[HSE06] Pb3ZnSTeSe2 (Amm2) (remark: doubtful: the cell and its end members may not have kept one structure): ΔH_mix relative to Pb3ZnSTe3 (Amm2) and Pb3ZnSSe3 (Amm2) = 29.11 meV atom⁻¹